Compound, Case, Method, Unit-cell volume per cation site [Å³], "Average anion off-centring along the polar direction, relative to the fluorite sites [Å]"
polar Pca2₁ ZrO₂ with cation-site fractions of 6.25% Sr and 6.25% W, "zero stress, one Zr₂₈Sr₂W₂O₆₄ special quasirandom structure (SQS)", r2SCAN+rVV10, 34.39, 0.275